DFT results

We ran DFT-PBE on a sheet of TiSTe (-1% biaxial strain in its plane) and found that its mean distance to the closest neighbouring atom is 2.534 angstrom, its height difference Δz between the highest and lowest atoms is 3.149 angstrom, its shortest Ti nearest-neighbour distance is 2.398 angstrom and its distance from Ti to its farthest first-shell neighbor is 2.398 angstrom.

When Cr1 Cu1 O2 in No. 12 (biaxially strained by +1% in the (001) plane, cell otherwise fixed) is calculated with DFT-PBEsol, the mean distance to the closest neighbouring atom is 1.880 angstrom, the shortest Cu nearest-neighbour distance is 1.846 angstrom and the distance from Cu to its farthest first-shell neighbor is 1.846 angstrom.

We ran DFT-PBEsol on Cd2 S5 Zn3 in No. 160 (biaxially strained by -3% in the (11-20) plane, cell otherwise fixed) and found that its mean distance to the closest neighbouring atom is 2.311 angstrom, its shortest Zn nearest-neighbour distance is 2.267 angstrom and its distance from Zn to its farthest first-shell neighbor is 2.321 angstrom.

When Al2 Ta1 Zr1 in No. 156 (in the TiTaAl<sub>2</sub> lattice) is calculated with DFT-PBE, the mean distance to the closest neighbouring atom is 2.772 angstrom and the ⟨d⟩ from the Zr site to its 12 NNs is 2.999 angstrom.

When O6 Sr2 Ti1 Zr1 in No. 123 (in the Sr<sub>2</sub>TiRuO<sub>6</sub> lattice) is calculated with DFT-r2SCAN, the mean distance to the closest neighbouring atom is 2.086 angstrom and the ⟨d⟩ from the Zr site to its 6 NNs is 2.000 angstrom.

When Bi1 O4 Sb1 in No. 63 (in the ReBiO<sub>4</sub> lattice) is calculated with DFT (LDA), the mean distance to the closest neighbouring atom is 2.007 angstrom and the ⟨d⟩ from the Sb site to its 6 NNs is 1.950 angstrom.

We ran DFT-PBE on Ge1 O6 Si2 in No. 5 (biaxially strained by +2.4% in the (001) plane, cell otherwise fixed) and found that its mean distance to the closest neighbouring atom is 1.646 angstrom, its shortest Ge nearest-neighbour distance is 1.754 angstrom and its distance from Ge to its farthest first-shell neighbor is 1.755 angstrom.

We ran DFT-PBEsol on MnFe2PtGe2 in P3m1 (on the lattice of MnFe2NiGe2) and found that its mean distance to the closest neighbouring atom is 2.415 angstrom and its ⟨d⟩ from the Pt site to its 11 NNs is 2.590 angstrom.

When Ba2TiSnO6 in P4/mmm (+2% uniaxial strain along [001], other dimensions held) is calculated with DFT-r2SCAN, the mean distance to the closest neighbouring atom is 2.188 angstrom, the shortest O nearest-neighbour distance is 1.979 angstrom and the distance from O to its farthest first-shell neighbor is 2.082 angstrom.

We ran PBE+D3(BJ) on B3 In1 N2 P2 in No. 156 (in the GaB<sub>3</sub>N<sub>2</sub>P<sub>2</sub> lattice) and found that its mean distance to the closest neighbouring atom is 1.846 angstrom and its ⟨d⟩ from the In site to its 6 NNs is 2.582 angstrom.

When C3 Ta1 Ti1 W1 in No. 156 (biaxially strained by -1.5% in the (0001) plane, cell otherwise fixed) is calculated with DFT-PBEsol, the mean distance to the closest neighbouring atom is 2.151 angstrom, the shortest Ta nearest-neighbour distance is 2.175 angstrom and the distance from Ta to its farthest first-shell neighbor is 2.189 angstrom.

When Cd2SeSO8 in Amm2 (keeping the Cu2SeSO8 lattice) is calculated with DFT-PBEsol, the mean distance to the closest neighbouring atom is 1.661 angstrom and the ⟨d⟩ from the Cd site to its 6 NNs is 2.195 angstrom.